1. Cr5Fe3 in Cmmm: DFT-PBEsol lowest optical phonon frequency at Γ (imaginary shown as negative) 141.3 cm⁻¹
2. Cs2TlInCl6 in P4/mmm: PET-OMAD-S (machine-learned potential) lowest optical phonon frequency at Γ (imaginary shown as negative) 22.88 cm⁻¹
3. NbSi2O6 in P-31m: MACE-MPA-0 (machine-learned potential) lowest optical phonon frequency at Γ (imaginary shown as negative) 202.1 cm⁻¹
4. VNi2Al in P4/mmm: vdW-DF-cx lowest optical phonon frequency at Γ (imaginary shown as negative) 165.0 cm⁻¹
5. Co3Ag2Cu in C2/m: EAM (force field) lowest optical phonon frequency at Γ (imaginary shown as negative) 84.81 cm⁻¹
6. TaW2Ga in Ama2: SevenNet-0 (machine-learned potential) lowest optical phonon frequency at Γ (imaginary shown as negative) 54.56 cm⁻¹
7. V4TaC5 in I4/m: PET-OMat-S (machine-learned potential) lowest optical phonon frequency at Γ (imaginary shown as negative) 175.4 cm⁻¹
8. Ag9Pt in Pmmm: DFT-PBEsol lowest optical phonon frequency at Γ (imaginary shown as negative) 29.07 cm⁻¹
9. RbCuInF6 in P312: SevenNet-l3i5 (machine-learned potential) lowest optical phonon frequency at Γ (imaginary shown as negative) -113.5 cm⁻¹
10. Ge3SnSeTe3 in R3m: DFT-PBEsol lowest optical phonon frequency at Γ (imaginary shown as negative) 50.25 cm⁻¹
11. Ta6CuC3S6 in C2/m: MACE-MPA-0 (machine-learned potential) lowest optical phonon frequency at Γ (imaginary shown as negative) -51.56 cm⁻¹
12. rock-salt yttrium nitride, +1.6% (110) biaxial strain, out-of-plane dimension fixed: DFT-r2SCAN lowest optical phonon frequency at Γ (imaginary shown as negative) 155.3 cm⁻¹
13. Cs3SnSb3 in Cm: MACE-MPA-0 (machine-learned potential) lowest optical phonon frequency at Γ (imaginary shown as negative) 31.79 cm⁻¹
14. Cs2SnF6 in Fm-3m: DFT-PBEsol lowest optical phonon frequency at Γ (imaginary shown as negative) 31.44 cm⁻¹, average high-frequency dielectric constant 2.134, n_avg (long-wavelength limit, mean over directions) 1.461, birefringence (ne − no) 0.000
15. Pd2Ag2Sn3 in Amm2: PET-OMat-S (machine-learned potential) lowest optical phonon frequency at Γ (imaginary shown as negative) 23.67 cm⁻¹
16. Li2CdSiSe2Te2 in Fmm2: SG4 lowest optical phonon frequency at Γ (imaginary shown as negative) 35.59 cm⁻¹
17. Y2HfTiZn12 in P-6m2: MACE-MPA-0 (machine-learned potential) lowest optical phonon frequency at Γ (imaginary shown as negative) 43.38 cm⁻¹
18. ordered Sn0.5Ge0.5 in P63mc: MACE-MPA-0 (machine-learned potential) lowest optical phonon frequency at Γ (imaginary shown as negative) 48.47 cm⁻¹
19. MgPb3Sn2Se6 in P3m1: vdW-DF2 lowest optical phonon frequency at Γ (imaginary shown as negative) -32.96 cm⁻¹
20. Hf5P4 in I4/m: PET-OMAD-S (machine-learned potential) lowest optical phonon frequency at Γ (imaginary shown as negative) 67.37 cm⁻¹
21. Sc4SiTe3 in Pm-3m: MACE-MPA-0 (machine-learned potential) lowest optical phonon frequency at Γ (imaginary shown as negative) 28.47 cm⁻¹
22. FeCo6Pd in Pmm2: MACE-MPA-0 (machine-learned potential) lowest optical phonon frequency at Γ (imaginary shown as negative) 87.06 cm⁻¹
23. CaPdCu in Imma: DFT-PBEsol lowest optical phonon frequency at Γ (imaginary shown as negative) 99.64 cm⁻¹
24. Co2NiPd3 in P3m1: MACE-MPA-0 (machine-learned potential) lowest optical phonon frequency at Γ (imaginary shown as negative) 52.23 cm⁻¹
25. TiTa4Cr5 in P4/mmm: PET-OMat-S (machine-learned potential) lowest optical phonon frequency at Γ (imaginary shown as negative) 40.52 cm⁻¹
26. Rh8Au in I4/mmm: GFN1-xTB (tight binding) lowest optical phonon frequency at Γ (imaginary shown as negative) 90.04 cm⁻¹
27. InGaMgSe4 in R3m: PBEsol+D3 lowest optical phonon frequency at Γ (imaginary shown as negative) 19.39 cm⁻¹
28. Zr2PtPd3Si4 in P-4m2: DFT-PBEsol lowest optical phonon frequency at Γ (imaginary shown as negative) 71.23 cm⁻¹
29. Na2LaYSe4 in P2/m: SevenNet-0 (machine-learned potential) lowest optical phonon frequency at Γ (imaginary shown as negative) 51.20 cm⁻¹
30. LaFe2Si in P63/mmc: DFT-HSE06 (remark: doubtful: the cell isn't fully relaxed) lowest optical phonon frequency at Γ (imaginary shown as negative) 57.18 cm⁻¹
31. Ca2NCl in R-3m: PET-OMat-S (machine-learned potential) lowest optical phonon frequency at Γ (imaginary shown as negative) 119.0 cm⁻¹
32. cesium silver antimony chloride double perovskite in Fm-3m: DFT-PBEsol lowest optical phonon frequency at Γ (imaginary shown as negative) 19.04 cm⁻¹, average high-frequency dielectric constant 4.856, n_avg (long-wavelength limit, mean over directions) 2.204, birefringence (ne − no) 0.000